DFT results

Cu on Si's site in α-quartz SiO2 (space group P3221) (charge +1, spin 2, about C2 symmetry) was studied in r2SCAN on HSE06 geometries (remark: a lower, rearranged state exists), where its net spin on all the Cu atoms equals 0.95 electrons, its net spin on all the O atoms equals 3.08 electrons and its net spin on all the Si atoms equals -0.03 electrons. the gas-phase reaction AlHCl2 → AlHCl + Cl was studied in r2SCAN-D4//PBE0-D3(BJ) (remark: not checked against measurements), where its bond dissociation enthalpy at 298 K equals 485.0 kJ/mol. Within HSE06 on r2SCAN geometries, an O atom (bonded to 1 In, 1 Ga and 1 Zn; to 2 In, 1 Ga and 1 Zn without the defect; 3.34 Å from the defect) at interstitial H (charge -1; as a hydroxyl; nearest metals In at 2.6 Å, Zn at 2.6 Å, Ga at 2.7 Å, In at 2.7 Å and In at 2.7 Å) in InGaZnO4 in the amorphous state (remark: such values missed their lab check; a learned potential made the glass; metals trap two of the electrons, and in HSE06 such forms are almost never as stable as charge +1) is found to have a quadrupole coupling C_Q of ¹⁷O of 4.56 MHz. Within ωB97M-V//ωB97X-D3(BJ), Cl⁻ formation from gaseous SiHClBrI by electron-induced ion-pair dissociation, leaving SiHBrI⁺ (remark: not checked against measurements) is found to have a thermochemical threshold energy at 0 K of 8.45 eV. An S atom (bonded to H and C, and to Hf of the surface) of intact adsorbed EtSH on amorphous HfO2 with 6.7 OH per nm² (coverage 0.84 per nm²) was studied in r2SCAN on r2SCAN+rVV10 geometries (remark: one small patch, and a learned potential made the glass), where its Bader charge of S (ground state) equals -0.09 e, its Bader charge of S (with the core hole, counting its charge) equals -0.09 e and its adsorbate's gain of Bader electrons with the core hole (which overstates the charge transfer) equals 0.18. the dissociative attachment process e + ReOCl → Cl + ReO⁻ in the gas phase was studied in CCSD(T)//ωB97X-D3(BJ) (remark: not checked against measurements; some of this molecule's thresholds have a large triples correction), where its thermochemical threshold energy at 0 K equals 3.10 eV. gaseous HNMe2 (name: dimethylamine) was studied in PBE0-D3(BJ)//ωB97X-D3(BJ), where its vertical ionization energy equals 8.78 eV and its adiabatic ionization energy equals 8.04 eV. Within harmonic transition-state theory on RPBE//rev-vdW-DF2, cleavage of oxygen from surface-bound CH3C(C)O, with CH3CC and O both staying adsorbed, on RuAl(100) terminated by aluminum is found to have a log10 of the forward rate constant in s⁻¹ (200 °C) of -2.5, a log10 of the forward rate constant in s⁻¹ (300 °C) of 0.3, a log10 of the forward rate constant in s⁻¹ (400 °C) of 2.2 and a log10 of the backward rate constant in s⁻¹ (300 °C, per site at unit coverages) of 1.9. substitutional F on the O site in amorphous In-Ga-O (In:Ga = 1:1) (O site, pre-defect bonds 1.88/1.90 Å to Ga and 2.18 Å to In, EF = EC, vs. ½F2 and ½O2) was studied in HSE06 (relaxed in HSE06) (remark: a learned potential made the glass; not checked against measurements; one site in one model; may include the glass's own relaxation), where its formation energy (charge +1) equals -0.28 eV and its formation energy (charge -1) equals 0.96 eV. Within LC-ωPBE-D3(BJ)/SMD//B3LYP-D4, Si-N bond breaking by H2O (H3PO4-assisted, aqueous, Si3N4 cluster model Si(NH2)(OH)2-NH2) (associative pathway, 3 additional explicit waters, etchant concentration 1 mol/L) (remark: this method missed its lab check; the change with temperature is unreliable; ωB97M-V's Si-N barriers are far below those from measured etch rates) is found to have a log10 of the Eyring rate per bond in s⁻¹ (80 °C, 1 mol/L of etchant) of 7.6 and a log10 of the Eyring rate per bond in s⁻¹ (160 °C, 1 mol/L of etchant) of 8.7. Within transition-state theory on r2SCAN+rVV10, the reaction [C2H5O]* + MoCl5 → Cl* + [C2H5O]MoCl4 at a full inhibitor layer of ethanol (bound by EtOH → C2H5O* + ½ H2; 6.7 per nm²) on clean (110) facet of W (surface cell area 1.48 nm², p = 10 Pa) (remark: not checked against measurements; each molecule is taken to wait as the bound ion; other bonds change too; the separated products may be too high; with estimated vibrations) is found to have a Arrhenius activation energy of desorption of the gaseous product (400 °C) of 1.49 eV, a log10 of the prefactor of desorption of the gaseous product in s⁻¹ (400 °C) of 20.2 and a log10 of the rate constant of desorption of the gaseous product in s⁻¹ (400 °C) of 9.0. polar o-Hf0.25Zr0.75O2 with 3.12% of the cations replaced by Sr and 1.56% of the O sites left vacant as compensation (0 GPa, Zr24Hf7SrO63 quasirandom supercell, single configuration, single domain, 1-axis on the long axis, 3-axis on the polarization vector as defined from cubic fluorite) was studied in DFT-r2SCAN (remark: not checked against measurements), where its piezoelectric constant d33 equals -1.7 pm/V, its piezoelectric constant d31 equals -3.3 pm/V, its piezoelectric constant d32 equals -3.3 pm/V, its piezoelectric constant d15 equals -3.9 pm/V, its piezoelectric constant d24 equals 7.4 pm/V and its piezoelectric constant d33,f of a clamped film (along c) equals -3.74 pm/V. The reaction O-H* + Ru(tmm)(CO)3 → O-Ru(CO)3(tmm·H)* (Ru(tmm)(CO)3 = tricarbonyl(trimethylenemethane)ruthenium) at a full inhibitor layer of acetylacetone (enol) (bound by Hacac + OH* → C5H7O2* + H2O; 2.0 per nm²), less one molecule per cell, on a-TiO2 with an OH site density of 4.1 sites/nm² (surface cell area 1.46 nm², p = 10 Pa) was studied in transition-state theory on rev-vdW-DF2//r2SCAN+rVV10 (remark: not checked against measurements; one patch of a glass that a learned potential made; the product can fall back, so it assumes a further step that takes 1 s; with estimated vibrations), where its log10 of the net rate per site in s⁻¹, ignoring competing reactions (150 °C) equals -11.5, its log10 of the net rate per site in s⁻¹, ignoring competing reactions (250 °C) equals -12.0 and its log10 of the net rate per site in s⁻¹, ignoring competing reactions (350 °C) equals -12.3. The (Ge_Zr + N_O) complex in m-zirconium dioxide (charge -1, on the O site with 4 Zr at 2.15 to 2.27 Å, atom: N with 1 Ge at 1.87 Å and 3 Zr at 2.23 to 2.42 Å, part of the defect) was studied in DFT-r2SCAN, where its Bader charge of N (ground state) equals -1.60 e. wurtzite AlN with 8.33% Mg and 8.33% Ti on the cation sublattice ((0001) layer biaxially strained by +3%, one Al40Mg4Ti4N48 quasirandom cell, no configurational averaging) was studied in DFT (LDA) (remark: not checked against measurements), where its longitudinal sound speed along c at open circuit equals 9.15 km/s. The reaction Mo(NtBu)2(NMe2)2 → Mo(NtBu)(NMe2)2* + NtBu* (Mo(NtBu)2(NMe2)2 = bis(tert-butylimido)bis(dimethylamido)molybdenum) on clean (0001) facet of Ru (1.57 nm² surface unit cell) was studied in r2SCAN+rVV10 (remark: other bonds change too), where its Bader charge of the reacting Mo atom at the transition state equals 1.64 e and its Bader charge of the reacting N atom at the transition state equals -0.94 e. Mo on B's site in cubic BAs (space group F-43m) (charge -1) was studied in DFT-r2SCAN, where its on-site force constant of Mo (in any direction) equals 27.1 eV/Å². An O atom (bonded to 2 In and 1 Ga; 3.65 Å from the defect) at interstitial H (charge -1; as H on metal; nearest metals Ga at 1.7 Å, In at 2.1 Å, In at 2.4 Å, Zn at 2.8 Å and In at 3.0 Å) in amorphous In-Ga-Zn oxide (In:Ga:Zn = 1:2:1) was studied in LAK on r2SCAN geometries (remark: such values missed their lab check; a learned potential made the glass; usually not the lowest form at this charge; includes a lasting rearrangement of the glass), where its quadrupole coupling C_Q of ¹⁷O equals 4.41 MHz. The reaction Al(acac)2* + F* → Al vacancy + AlF(acac)2(g) at a top Al atom (originally bonded to 3 F and 3 O) on (0001) surface of fluorinated α-Al2O3, 10.2 F atoms/nm² (restructured surface, 1.37 nm² supercell) was studied in rev-vdW-DF2//r2SCAN+rVV10 (remark: not checked against measurements; crowded by its periodic images; the starting site has a lower form; the surface has many rebuilt forms, and lower ones may exist), where its desorption energy of the etch product equals 5.05 eV. A Mo atom (in Cl3MoO; bonded to O and 3 Cl, and to 2 Ir of the surface) of reacted MoOCl4 (split into Cl3MoO (on Ir) and Cl (on Ir)) on uncovered (111) face of iridium (surface concentration Γ = 0.98 nm⁻²) was studied in r2SCAN+rVV10 (remark: other products may be lower), where its bond length Mo-O equals 1.77 Å, its shortest bond length Mo-Cl equals 2.29 Å, its longest bond length Mo-Cl equals 2.51 Å, its shortest bond length Mo-Ir (to the surface) equals 2.39 Å, its longest bond length Mo-Ir (to the surface) equals 3.03 Å and its height above the adsorbate-free surface's top heavy atom equals 2.2 Å. Within DFT-r2SCAN, Sn substituting for W in amorphous WN (sample mean, one value per site) (remark: not checked against measurements; a learned potential made the glass) is found to have a substitution energy (against bulk Sn and bulk W) of 2.45 eV. wurtzite Al0.75Sc0.25N:Si with 12.5% cation-site substitution and 4.17% of cation sites vacant for charge compensation (zero external stress, random alloy modelled by one Al28Sc12Si6N48 SQS) was studied in DFT-HSE06 (remark: the same calculation in r2SCAN+rVV10 missed its lab check), where its optical permittivity perpendicular to c equals 4.63 and its optical permittivity along c equals 4.79. Ag at the Σ3 (112)[1-10] symmetric tilt grain boundary in bcc Mo (substituting for Mo 1.4 Å from the boundary plane, one solute atom per 0.73 nm²) was studied in DFT-r2SCAN (remark: this method missed its lab check), where its segregation energy from a substitutional site in bulk Mo (negative if bound) equals -0.39 eV. The (O_i + O_i) complex in ordered Hf0.5Zr0.5O2 (space group Pc, #7) (polar orthorhombic phase, Hf and Zr in alternate (001) planes, charge +1, spin 1/2, about C1 symmetry, nucleus: Zr with 7 O at 2.04 to 2.25 Å, 2.18 Å from the atom with the most spin) was studied in DD-PBE0 on HSE06 geometries (remark: this charge is never the stable one; the isotropic part lacks core polarization), where its axial ⁹¹Zr hyperfine coupling b (A∥ = a + 2b) equals -0.70 MHz.